Relaxed structures from a DFT study of CH3CHCHC adsorbed on Mo/Si-terminated tetragonal MoSi2(110)

They can include metastable forms and reference structures, such as a clean host or a free molecule. Learned potentials proposed many of the starting structures, and made any amorphous part.

A slab (C4H5Mo28Si56), relaxed in rev-vdW-DF2 with the first 42 atoms held:
93
Lattice="12.0174 0 0 -6.0044 10.4182 0 0 0 25" pbc="T T F"
Si 10.746 0.245 6
Mo 8.155 0.744 6
Si 5.564 1.243 6
Si 3.021 1.733 6
Mo 0.43 2.232 6
Si 9.857 2.732 6
Si 7.314 3.222 6
Mo 4.723 3.721 6
Si 2.132 4.22 6
Si -0.411 4.71 6
Mo -3.002 5.209 6
Si 6.424 5.708 6
Si 3.881 6.198 6
Mo 1.29 6.697 6
Si -1.301 7.197 6
Si -3.844 7.686 6
Mo 5.583 8.186 6
Si 2.992 8.685 6
Si 0.449 9.175 6
Mo -2.142 9.674 6
Si -4.733 10.173 6
Mo 0 0 8.274
Si 9.426 0.499 8.274
Si 6.884 0.989 8.274
Mo 4.293 1.488 8.274
Si 1.702 1.988 8.274
Si -0.841 2.477 8.274
Mo 8.585 2.977 8.274
Si 5.994 3.476 8.274
Si 3.451 3.966 8.274
Mo 0.86 4.465 8.274
Si -1.731 4.964 8.274
Si 7.744 5.454 8.274
Mo 5.153 5.953 8.274
Si 2.562 6.452 8.274
Si 0.019 6.942 8.274
Mo -2.572 7.441 8.274
Si 6.854 7.941 8.274
Si 4.312 8.431 8.274
Mo 1.721 8.93 8.274
Si -0.871 9.429 8.274
Si -3.413 9.919 8.274
Mo 8.158 0.746 10.52
Mo 0.431 2.236 10.538
Mo 4.725 3.72 10.513
Mo 1.29 6.694 10.525
Mo 5.58 8.17 10.505
Mo -2.14 9.689 10.502
Si 10.743 0.218 10.555
Si 5.565 1.247 10.557
Si 3.014 1.741 10.579
Si 9.854 2.732 10.58
Si 7.317 3.221 10.583
Si 2.14 4.219 10.575
Si -0.412 4.714 10.588
Mo -2.993 5.208 10.555
Si 6.427 5.703 10.579
Si 3.874 6.193 10.568
Si -1.304 7.222 10.552
Si -3.851 7.699 10.559
Si 2.99 8.676 10.562
Si 0.451 9.187 10.557
Si -4.728 10.164 10.555
Mo 4.308 1.503 12.713
Si -0.908 2.193 12.748
Mo 5.133 5.938 12.719
Mo -2.6 7.505 12.708
Mo 1.709 8.923 12.707
Mo 6.037 10.37 12.705
Si 6.905 1.021 12.809
Mo 8.613 2.952 12.763
Si 5.975 3.474 12.813
Si 3.451 3.973 12.83
Mo 0.822 4.493 12.785
Si -1.776 5.206 12.831
Si 2.518 6.452 12.841
Si 0.027 7.013 12.795
Si 6.815 7.892 12.82
Si 4.341 8.411 12.814
Si -0.901 9.443 12.811
Si -3.39 9.983 12.812
Si 9.373 0.439 12.855
Si 1.683 1.98 12.871
Si 7.742 5.473 12.89
C -1.151 3.732 13.776
C -0.169 3.85 14.842
C 0.41 5.059 15.238
H -0.19 5.971 15.151
H 0.238 2.922 15.266
H 2.201 5.971 16.027
H 2.148 4.198 16.188
C 1.539 5.113 16.224
H 1.153 5.233 17.251

A slab (C4H5Mo28Si56), relaxed in rev-vdW-DF2 with the first 42 atoms held:
93
Lattice="12.0174 0 0 -6.0044 10.4182 0 0 0 25" pbc="T T F"
Si 10.746 0.245 6
Mo 8.155 0.744 6
Si 5.564 1.243 6
Si 3.021 1.733 6
Mo 0.43 2.232 6
Si 9.857 2.732 6
Si 7.314 3.222 6
Mo 4.723 3.721 6
Si 2.132 4.22 6
Si -0.411 4.71 6
Mo -3.002 5.209 6
Si 6.424 5.708 6
Si 3.881 6.198 6
Mo 1.29 6.697 6
Si -1.301 7.197 6
Si -3.844 7.686 6
Mo 5.583 8.186 6
Si 2.992 8.685 6
Si 0.449 9.175 6
Mo -2.142 9.674 6
Si -4.733 10.173 6
Mo 0 0 8.274
Si 9.426 0.499 8.274
Si 6.884 0.989 8.274
Mo 4.293 1.488 8.274
Si 1.702 1.988 8.274
Si -0.841 2.477 8.274
Mo 8.585 2.977 8.274
Si 5.994 3.476 8.274
Si 3.451 3.966 8.274
Mo 0.86 4.465 8.274
Si -1.731 4.964 8.274
Si 7.744 5.454 8.274
Mo 5.153 5.953 8.274
Si 2.562 6.452 8.274
Si 0.019 6.942 8.274
Mo -2.572 7.441 8.274
Si 6.854 7.941 8.274
Si 4.312 8.431 8.274
Mo 1.721 8.93 8.274
Si -0.871 9.429 8.274
Si -3.413 9.919 8.274
Mo 8.151 0.731 10.503
Mo 0.434 2.25 10.505
Mo 4.725 3.731 10.537
Mo -3.003 5.212 10.531
Mo 1.289 6.699 10.519
Mo 5.585 8.179 10.54
Mo -2.149 9.67 10.525
Si 10.741 0.259 10.554
Si 5.561 1.232 10.561
Si 3.022 1.739 10.564
Si 9.863 2.722 10.553
Si 7.308 3.196 10.561
Si 2.138 4.223 10.57
Si -0.413 4.716 10.576
Si 6.426 5.707 10.566
Si 3.876 6.197 10.57
Si -1.309 7.198 10.58
Si -3.852 7.694 10.6
Si 2.991 8.681 10.562
Si 0.445 9.174 10.563
Si -4.733 10.196 10.561
Mo -0.025 0.06 12.704
Mo 4.299 1.477 12.707
Mo 8.61 2.926 12.702
Mo 0.874 4.484 12.717
Si 7.821 5.229 12.747
Mo 1.711 8.912 12.712
Si 9.4 0.462 12.814
Si 6.904 0.98 12.813
Si 1.687 2.006 12.813
Si -0.814 2.526 12.811
Mo 5.189 5.933 12.807
Si 2.57 6.437 12.822
Si 0.02 6.949 12.81
Mo -2.614 7.45 12.767
Si 6.835 8.203 12.847
Si 4.308 8.475 12.809
Si -0.9 9.395 12.82
Si 5.969 3.432 12.857
Si 3.489 3.967 12.856
Si -1.715 4.941 12.881
Si -3.385 9.957 12.854
C 7.184 6.649 13.789
C 6.368 6.071 14.849
H 4.958 7.65 15.179
H 6.68 5.098 15.258
C 5.128 6.572 15.257
H 3.191 6.004 16.025
H 4.446 4.753 16.202
C 4.259 5.837 16.234
H 4.444 6.192 17.262

A slab (C4H5Mo28Si56), relaxed in rev-vdW-DF2 with the first 42 atoms held:
93
Lattice="12.0174 0 0 -6.0044 10.4182 0 0 0 25" pbc="T T F"
Si 10.746 0.245 6
Mo 8.155 0.744 6
Si 5.564 1.243 6
Si 3.021 1.733 6
Mo 0.43 2.232 6
Si 9.857 2.732 6
Si 7.314 3.222 6
Mo 4.723 3.721 6
Si 2.132 4.22 6
Si -0.411 4.71 6
Mo -3.002 5.209 6
Si 6.424 5.708 6
Si 3.881 6.198 6
Mo 1.29 6.697 6
Si -1.301 7.197 6
Si -3.844 7.686 6
Mo 5.583 8.186 6
Si 2.992 8.685 6
Si 0.449 9.175 6
Mo -2.142 9.674 6
Si -4.733 10.173 6
Mo 0 0 8.274
Si 9.426 0.499 8.274
Si 6.884 0.989 8.274
Mo 4.293 1.488 8.274
Si 1.702 1.988 8.274
Si -0.841 2.477 8.274
Mo 8.585 2.977 8.274
Si 5.994 3.476 8.274
Si 3.451 3.966 8.274
Mo 0.86 4.465 8.274
Si -1.731 4.964 8.274
Si 7.744 5.454 8.274
Mo 5.153 5.953 8.274
Si 2.562 6.452 8.274
Si 0.019 6.942 8.274
Mo -2.572 7.441 8.274
Si 6.854 7.941 8.274
Si 4.312 8.431 8.274
Mo 1.721 8.93 8.274
Si -0.871 9.429 8.274
Si -3.413 9.919 8.274
Mo 8.155 0.755 10.503
Mo 0.433 2.234 10.517
Mo 4.726 3.721 10.518
Mo 9.011 5.209 10.517
Si 3.894 6.189 10.536
Si -1.311 7.198 10.546
Mo 5.578 8.186 10.518
Mo -2.139 9.675 10.515
Si 10.744 0.246 10.557
Si 5.565 1.244 10.559
Si 3.016 1.733 10.573
Si 9.861 2.729 10.566
Si 7.312 3.221 10.57
Si 2.141 4.206 10.582
Si -0.417 4.702 10.576
Si 6.432 5.709 10.569
Mo 1.283 6.681 10.576
Si -3.848 7.691 10.566
Si 2.988 8.698 10.581
Si 0.45 9.182 10.584
Si -4.731 10.171 10.564
Mo -0.001 0.007 12.708
Mo 4.298 1.49 12.713
Mo 8.591 2.967 12.714
Mo 5.158 5.953 12.708
Mo -2.578 7.454 12.712
Mo 1.72 8.972 12.743
Si 9.404 0.494 12.793
Si 6.903 0.998 12.794
Si 1.671 1.967 12.835
Si -0.814 2.466 12.81
Si 5.96 3.479 12.837
Si 3.485 3.957 12.845
Mo 0.847 4.426 12.818
Si -1.787 4.968 12.813
Si 7.776 5.454 12.842
Si 2.709 6.542 12.79
Si 6.832 7.94 12.821
Si -0.903 9.443 12.845
Si -3.383 9.934 12.818
Si -0.079 6.962 12.86
Si 4.359 8.462 12.856
C 1.289 6.353 14.004
C 1.326 5.278 14.954
H -0.776 4.934 15.192
C 0.217 4.474 15.256
H 2.308 4.973 15.346
H -0.401 2.498 15.89
H 1.329 2.835 16.115
C 0.324 3.282 16.159
H 0.115 3.569 17.204

A slab (C4H5Mo28Si56), relaxed in rev-vdW-DF2 with the first 42 atoms held:
93
Lattice="12.0174 0 0 -6.0044 10.4182 0 0 0 25" pbc="T T F"
Si 10.746 0.245 6
Mo 8.155 0.744 6
Si 5.564 1.243 6
Si 3.021 1.733 6
Mo 0.43 2.232 6
Si 9.857 2.732 6
Si 7.314 3.222 6
Mo 4.723 3.721 6
Si 2.132 4.22 6
Si -0.411 4.71 6
Mo -3.002 5.209 6
Si 6.424 5.708 6
Si 3.881 6.198 6
Mo 1.29 6.697 6
Si -1.301 7.197 6
Si -3.844 7.686 6
Mo 5.583 8.186 6
Si 2.992 8.685 6
Si 0.449 9.175 6
Mo -2.142 9.674 6
Si -4.733 10.173 6
Mo 0 0 8.274
Si 9.426 0.499 8.274
Si 6.884 0.989 8.274
Mo 4.293 1.488 8.274
Si 1.702 1.988 8.274
Si -0.841 2.477 8.274
Mo 8.585 2.977 8.274
Si 5.994 3.476 8.274
Si 3.451 3.966 8.274
Mo 0.86 4.465 8.274
Si -1.731 4.964 8.274
Si 7.744 5.454 8.274
Mo 5.153 5.953 8.274
Si 2.562 6.452 8.274
Si 0.019 6.942 8.274
Mo -2.572 7.441 8.274
Si 6.854 7.941 8.274
Si 4.312 8.431 8.274
Mo 1.721 8.93 8.274
Si -0.871 9.429 8.274
Si -3.413 9.919 8.274
Mo 8.152 0.745 10.518
Mo 0.435 2.233 10.515
Mo 4.725 3.73 10.504
Mo 9.013 5.21 10.517
Mo 1.293 6.697 10.512
Mo 5.581 8.184 10.523
Si 0.46 9.172 10.548
Si -4.747 10.17 10.535
Si 10.74 0.249 10.567
Si 5.565 1.25 10.585
Si 3.029 1.744 10.581
Si 9.858 2.73 10.562
Si 7.311 3.221 10.558
Si 2.133 4.223 10.559
Si -0.417 4.709 10.565
Si 6.43 5.705 10.574
Si 3.88 6.198 10.565
Si -1.299 7.187 10.575
Si -3.858 7.678 10.583
Si 2.999 8.685 10.572
Mo -2.142 9.658 10.576
Mo -0.003 0.005 12.707
Mo 4.307 1.531 12.743
Mo 8.588 2.984 12.708
Mo 0.854 4.47 12.71
Mo 5.143 5.94 12.713
Mo 1.729 8.934 12.716
Si 9.398 0.508 12.825
Si -0.824 2.469 12.809
Si 5.981 3.49 12.798
Si 3.468 3.959 12.79
Si -1.76 4.961 12.807
Si 7.767 5.429 12.841
Si 2.541 6.466 12.827
Si 0.072 6.929 12.806
Mo -2.572 7.401 12.816
Si -3.517 10.052 12.791
Si 6.918 1.002 12.85
Si 1.663 2.031 12.85
Si 6.816 7.938 12.853
Si 4.352 8.423 12.851
Si -0.773 9.416 12.859
C -2.268 9.35 14.005
C -2.698 8.364 14.954
H -0.871 7.266 15.189
C -1.963 7.206 15.253
H -3.722 8.442 15.35
H -2.124 5.141 15.883
H 8.414 6.098 16.117
C -2.504 6.138 16.157
H -2.202 6.325 17.202

A slab (C4H5Mo28Si56), relaxed in rev-vdW-DF2 with the first 42 atoms held:
93
Lattice="12.0174 0 0 -6.0044 10.4182 0 0 0 25" pbc="T T F"
Si 10.746 0.245 6
Mo 8.155 0.744 6
Si 5.564 1.243 6
Si 3.021 1.733 6
Mo 0.43 2.232 6
Si 9.857 2.732 6
Si 7.314 3.222 6
Mo 4.723 3.721 6
Si 2.132 4.22 6
Si -0.411 4.71 6
Mo -3.002 5.209 6
Si 6.424 5.708 6
Si 3.881 6.198 6
Mo 1.29 6.697 6
Si -1.301 7.197 6
Si -3.844 7.686 6
Mo 5.583 8.186 6
Si 2.992 8.685 6
Si 0.449 9.175 6
Mo -2.142 9.674 6
Si -4.733 10.173 6
Mo 0 0 8.274
Si 9.426 0.499 8.274
Si 6.884 0.989 8.274
Mo 4.293 1.488 8.274
Si 1.702 1.988 8.274
Si -0.841 2.477 8.274
Mo 8.585 2.977 8.274
Si 5.994 3.476 8.274
Si 3.451 3.966 8.274
Mo 0.86 4.465 8.274
Si -1.731 4.964 8.274
Si 7.744 5.454 8.274
Mo 5.153 5.953 8.274
Si 2.562 6.452 8.274
Si 0.019 6.942 8.274
Mo -2.572 7.441 8.274
Si 6.854 7.941 8.274
Si 4.312 8.431 8.274
Mo 1.721 8.93 8.274
Si -0.871 9.429 8.274
Si -3.413 9.919 8.274
Mo 8.151 0.751 10.541
Mo 0.436 2.229 10.513
Mo 4.723 3.715 10.53
Mo -3.003 5.208 10.503
Mo 1.288 6.696 10.517
Mo 5.576 8.19 10.509
Mo -2.135 9.679 10.549
Si 10.74 0.248 10.575
Si 5.574 1.245 10.589
Si 3.026 1.729 10.578
Si 9.869 2.738 10.556
Si 7.317 3.241 10.559
Si 2.134 4.22 10.559
Si -0.408 4.702 10.566
Si 6.42 5.718 10.565
Si 3.876 6.2 10.559
Si -1.303 7.177 10.557
Si -3.855 7.679 10.554
Si 2.985 8.689 10.572
Si 0.443 9.173 10.58
Si -4.729 10.168 10.572
Mo 8.626 3.021 12.7
Mo 0.881 4.456 12.715
Mo 5.13 5.963 12.713
Mo -2.612 7.398 12.697
Mo 1.681 8.93 12.738
Mo 6.013 10.413 12.71
Si 7.015 1.199 12.825
Mo 4.327 1.487 12.781
Si 1.694 1.994 12.8
Si -0.813 2.462 12.821
Si 5.991 3.542 12.842
Si 3.456 3.95 12.795
Si -1.725 4.989 12.811
Si 7.742 5.43 12.816
Si 2.551 6.496 12.807
Si 0.036 6.892 12.845
Si 6.824 7.95 12.817
Si 4.301 8.427 12.799
Si -0.987 9.208 12.814
Si 9.439 0.533 12.885
Si -3.43 9.868 12.872
C 6.005 0.002 13.803
H 4.407 2.121 14.776
C 0.017 10.35 15.284
H 3.144 1.019 15.523
C 4.108 1.523 15.689
H 0.768 9.688 15.734
C 5.195 0.59 16.115
H 3.931 2.324 16.424
H 5.312 0.433 17.191
